Simulation summary

Formula & Case & Method & Remark & Thermodynamically stable charge state with Fermi level at the valence band edge of β-Ga$_{2}$O$_{3}$ [e] & Most stable charge state q with Fermi level at the conduction-band minimum of β-Ga$_{2}$O$_{3}$ [e] \\
\hline
interstitial O near the interface of amorphous Al2O3 on β-Ga2O3(-201) & 4.2 Å into the β-Ga2O3 from interface 1, bonded to 2 O at charge +2, bonded to 3 Ga at charge -2 & TASK & one site in one model; shallow levels aren't counted; its depth differs with its charge & 1 & -2 \\